At the r²SCAN level, TaSn2S3Se3 (P3m1) (under 1.5 GPa pressure) shows a density of states within about 0.2 eV of the Fermi level of 0.221 states/eV per atom.
According to r²SCAN, BaGd (Pm-3m) ((001) in-plane biaxial strain of +2%, no out-of-plane cell relaxation) (remark: doubtful) has a density of states within about 0.2 eV of the Fermi level of 1.136 states/eV per atom and a spin polarisation near the Fermi level of 11.46 %.
According to LDA (VWN), FeB-type titanium monosilicide has a density of states within about 0.2 eV of the Fermi level of 0.320 states/eV per atom.
According to GGA-PBEsol, TaNbMo2 (Imm2) has a density of states within about 0.2 eV of the Fermi level of 0.584 states/eV per atom, a mean Fermi velocity of 6.525 10⁵ m/s, a Drude plasma energy (mean over directions) of 7.052 eV and a resistivity times mean free path, ρλ (mean over directions) of 7.909 10⁻¹⁶ Ω m².
At the GGA-PBEsol level, BiNbAs2Cl2 (P-6m2) shows a density of states within about 0.2 eV of the Fermi level of 0.538 states/eV per atom.
According to PBEsol+SOC, a nanosheet of MoReSe4 has a density of states within about 0.2 eV of the Fermi level of 0.479 states/eV per atom.
At the SCAN level, PdPtTe2 (Pmmm) shows a density of states within about 0.2 eV of the Fermi level of 0.168 states/eV per atom and a mean Fermi velocity of 5.514 10⁵ m/s.
At the r²SCAN level, WSe3 (P4/nmm) (remark: doubtful) shows a density of states within about 0.2 eV of the Fermi level of 0.288 states/eV per atom.
According to GGA-PBE, GaBAsSb (P3m1) has a density of states within about 0.2 eV of the Fermi level of 0.444 states/eV per atom and a mean Fermi velocity of 7.780 10⁵ m/s.
At the GGA-PBEsol level, CdTiO2Se (P4/mmm) (lattice fixed to that of CdTiO2S) shows a density of states within about 0.2 eV of the Fermi level of 0.143 states/eV per atom.
At the optB88-vdW level, Ag6GaSb (Pmm2) (-0.75% strain applied along the [100] axis) shows a density of states within about 0.2 eV of the Fermi level of 0.290 states/eV per atom.
According to GGA-PBEsol, Co4HfZrSi4 (Cmmm) (under 10 GPa pressure) has a density of states within about 0.2 eV of the Fermi level of 0.480 states/eV per atom.
According to GGA-PBEsol, In2Ga2SeTe3 (Pmm2) (at 3 GPa) has a density of states within about 0.2 eV of the Fermi level of 0.383 states/eV per atom.
According to vdW-DF-cx, CsCl-type LuAu has a density of states within about 0.2 eV of the Fermi level of 0.475 states/eV per atom, a mean Fermi velocity of 7.197 10⁵ m/s, a shear modulus (Hill average) of 46.92 GPa, a Young's modulus (Hill average) of 124.8 GPa, an elastic constant C11 of 168.5 GPa and an elastic constant C12 of 100.0 GPa.
According to SCAN, Cu2AuSn (F-43m) has a density of states within about 0.2 eV of the Fermi level of 0.214 states/eV per atom and a mean Fermi velocity of 12.34 10⁵ m/s.
At the SCAN level, Zr3CN2 (P-3m1) shows a density of states within about 0.2 eV of the Fermi level of 0.286 states/eV per atom.
According to GGA-PBE, a nanosheet of ordered Hf0.5Ti0.5Te3 has a density of states within about 0.2 eV of the Fermi level of 0.375 states/eV per atom.
According to r²SCAN, ThBi2 (P4/nmm) (under 4 GPa pressure) has a density of states within about 0.2 eV of the Fermi level of 0.361 states/eV per atom.
At the LDA level, L21 FeCo2Ge (under 10 GPa pressure) (remark: doubtful) shows a density of states within about 0.2 eV of the Fermi level of 1.018 states/eV per atom and a spin polarisation near the Fermi level of -59.72 %.
According to revPBE, AuBO2 (R-3m) (remark: doubtful) has a density of states within about 0.2 eV of the Fermi level of 0.285 states/eV per atom.
According to r²SCAN, YAgGe (P-62m) (-3% strain applied along the [11-20] axis) (remark: doubtful: the k-mesh, or the interpolation on it, may be too coarse) has a density of states within about 0.2 eV of the Fermi level of 0.104 states/eV per atom.
At the GGA-PBE level, Hg2AsF (P-6m2) shows a density of states within about 0.2 eV of the Fermi level of 0.243 states/eV per atom.
According to r²SCAN, BaMnS3 (P6_3/mmc) has a density of states within about 0.2 eV of the Fermi level of 0.072 states/eV per atom, a spin polarisation near the Fermi level of -45.68 % and a largest spin moment on one atom of 2.985 μB.
According to optB88-vdW, MoReS3Se (P3m1) (+3% biaxial strain in the (0001) plane) has a density of states within about 0.2 eV of the Fermi level of 0.593 states/eV per atom.
According to GGA-PBEsol, CuPt (Pm-3m) has a density of states within about 0.2 eV of the Fermi level of 1.074 states/eV per atom and a mean Fermi velocity of 3.039 10⁵ m/s.
According to vdW-DF-cx, TaNb4 (Fmmm) (on the lattice of TaMo4) has a density of states within about 0.2 eV of the Fermi level of 1.345 states/eV per atom.
According to PBE+D3(BJ), TaMoS4 (P-6m2) (under 6 GPa pressure) has a density of states within about 0.2 eV of the Fermi level of 0.399 states/eV per atom.
According to GGA-PBEsol, In2NiSn (Fm-3m) has a density of states within about 0.2 eV of the Fermi level of 0.551 states/eV per atom and a mean Fermi velocity of 6.033 10⁵ m/s.
According to GGA-PBEsol, tetragonal BaNi2As2 (I4/mmm) (+3% uniaxial strain along [001], other dimensions held) has a density of states within about 0.2 eV of the Fermi level of 0.792 states/eV per atom, an energy relative to the unstrained cell of 4.440 meV/atom and a uniaxial stress, positive in tension of 2.409 GPa.
According to r2SCAN+rVV10, VSTe (P-3m1) has a density of states within about 0.2 eV of the Fermi level of 0.248 states/eV per atom, a spin polarisation near the Fermi level of -25.55 % and a largest spin moment on one atom of 0.930 μB.
According to LDA, AgNi2Al (F-43m) (under 6 GPa pressure) has a density of states within about 0.2 eV of the Fermi level of 0.537 states/eV per atom and a mean Fermi velocity of 5.944 10⁵ m/s.
According to GGA-PBE, ZrVW (Imma) ((001)-plane biaxial strain: -1.5%) has a density of states within about 0.2 eV of the Fermi level of 1.152 states/eV per atom, an energy relative to the unstrained cell of 5.366 meV/atom and a mean in-plane stress, positive in tension of -3.380 GPa.